{"compound": "titanium tungsten oxide (TiW2O8)", "space_group": "P-3m1, no. 164", "system": "scheme: MBD-FI, parts: layers", "method": "HSE06+TS", "exfoliation energy in HSE06+TS [meV/Å²]": 43.9}
{"compound": "CrSiTe3", "space_group": "R-3", "system": "scheme: MBD-FI, parts: layers", "method": "HSE06+TS (on r²SCAN+rVV10's structures)", "exfoliation energy in HSE06+TS [meV/Å²]": 20.3}
{"compound": "1T-ZrTe2", "space_group": "P-3m1", "system": "scheme: MBD-FI, parts: layers", "method": "HSE06+TS (on r²SCAN+rVV10's structures)", "exfoliation energy in HSE06+TS [meV/Å²]": 29.16}
{"compound": "ZnMoTeO6", "space_group": "P2_12_12, no. 18", "system": "scheme: MBD-FI, parts: layers", "method": "HSE06+TS (on r²SCAN+D4's structures)", "exfoliation energy in HSE06+TS [meV/Å²]": 31.0}
{"compound": "1T-PtTe2", "system": "scheme: MBD-FI, parts: layers", "method": "HSE06+TS (on r²SCAN+D4's structures)", "exfoliation energy in HSE06+TS [meV/Å²]": 31.4}
{"compound": "3R-NbSe2", "system": "scheme: MBD-FI, parts: layers", "method": "HSE06+TS (on r²SCAN+rVV10's structures)", "exfoliation energy in HSE06+TS [meV/Å²]": 32.0}
{"compound": "β-GaS", "space_group": "P6_3/mmc, no. 194", "system": "scheme: MBD-FI, parts: layers", "method": "HSE06+TS (on r²SCAN+rVV10's structures, with its gain from restacking)", "exfoliation energy in HSE06+TS [meV/Å²]": 22.4}
{"compound": "tantalum platinum telluride (TaPtTe5)", "space_group": "Cmcm, no. 63", "system": "scheme: MBD-FI, parts: layers", "method": "HSE06+TS (on r²SCAN+rVV10's structures)", "exfoliation energy in HSE06+TS [meV/Å²]": 23.1}
{"compound": "chromium selenide (CrSe2)", "space_group": "P-3m1, no. 164", "system": "scheme: MBD-FI, parts: layers", "method": "HSE06+TS (on r²SCAN+rVV10's structures)", "exfoliation energy in HSE06+TS [meV/Å²]": 36.7}
{"compound": "AlGeSe3", "space_group": "P-31m, no. 162", "system": "scheme: MBD-FI, parts: layers", "method": "HSE06+TS (on r²SCAN+D4's structures, with its gain from restacking)", "exfoliation energy in HSE06+TS [meV/Å²]": 21.1}
{"compound": "Na2Sn(OH)6", "space_group": "R-3, no. 148", "system": "scheme: MBD-FI, parts: layers", "method": "HSE06+TS (on r²SCAN+rVV10's structures)", "remark": "unreliable with an alkali metal", "exfoliation energy in HSE06+TS [meV/Å²]": 45.7}
{"compound": "V3O7(OH)", "space_group": "P21/m", "system": "scheme: MBD-FI, parts: layers", "method": "HSE06+TS (on r²SCAN+rVV10's structures)", "exfoliation energy in HSE06+TS [meV/Å²]": 33.33}
{"compound": "hafnium telluride (HfTe3)", "space_group": "P2_1/m, no. 11", "system": "scheme: MBD-FI, parts: layers", "method": "HSE06+TS", "exfoliation energy in HSE06+TS [meV/Å²]": 29.5}
{"compound": "1T-TiTe2", "space_group": "P-3m1", "system": "scheme: MBD-FI, parts: layers", "method": "HSE06+TS", "exfoliation energy in HSE06+TS [meV/Å²]": 31.0}
{"compound": "Sb2Si3O9", "space_group": "P63/m", "system": "scheme: MBD-FI, parts: layers", "method": "HSE06+TS (on r²SCAN+D4's structures)", "exfoliation energy in HSE06+TS [meV/Å²]": 40.1}